| Crystal | Symmetry | Theory | Result |
|---|---|---|---|
| hexagonal IrSr | No. 194 | DFT (r2SCAN) | ε″ (interband, 0.5 eV) 5.4; ε″ (interband, 0.75 eV) 6.0; ε″ (interband, 1 eV) 6.2; ε″ (interband, 1.25 eV) 6.3; ε″ (interband, 1.5 eV) 7.9; ε″ (interband, 2 eV) 15 |
| Sr2IrPt3Sb4 | P-4m2 | DFT (r2SCAN) | ε″ (interband, 0.5 eV) 39; ε″ (interband, 0.75 eV) 32; ε″ (interband, 1 eV) 27; ε″ (interband, 1.25 eV) 23; ε″ (interband, 1.5 eV) 20; ε″ (interband, 2 eV) 11 |
| orthorhombic RuNb₃B₇ | No. 63 | DFT (r2SCAN) | ε″ (interband, 0.5 eV) 80; ε″ (interband, 0.75 eV) 67; ε″ (interband, 1 eV) 69; ε″ (interband, 1.25 eV) 50; ε″ (interband, 1.5 eV) 41; ε″ (interband, 2 eV) 27 |
| In4GaSn5 | Cmmm | DFT (r2SCAN) | ε″ (interband, 0.5 eV) 142; ε″ (interband, 0.75 eV) 77; ε″ (interband, 1 eV) 53; ε″ (interband, 1.25 eV) 39; ε″ (interband, 1.5 eV) 32; ε″ (interband, 2 eV) 23 |
| tetragonal Ru₃V₂Sc | No. 123 | DFT (r2SCAN) | ε″ (interband, 0.5 eV) 64; ε″ (interband, 0.75 eV) 49; ε″ (interband, 1 eV) 30; ε″ (interband, 1.25 eV) 27; ε″ (interband, 1.5 eV) 31; ε″ (interband, 2 eV) 46 |
| monoclinic AsP | No. 10 | r2SCAN+rVV10 | ε″ (interband, 3 eV) 16; ε″ (interband, 5 eV) 16 |
| tetragonal Ga₄Cu₄Ba | No. 87 | DFT (r2SCAN) | ε″ (interband, 0.5 eV) 56; ε″ (interband, 0.75 eV) 53; ε″ (interband, 1 eV) 43; ε″ (interband, 1.25 eV) 40; ε″ (interband, 1.5 eV) 37; ε″ (interband, 2 eV) 29 |
| cubic Mn₄Rb₃F₁₂ | No. 229 | r2SCAN+U | ε″ (interband, 0.5 eV) 2.7; ε″ (interband, 0.75 eV) 0.65; ε″ (interband, 1 eV) 0.25; ε″ (interband, 1.25 eV) 0.13; ε″ (interband, 1.5 eV) 0.09; ε″ (interband, 2 eV) 0.01 |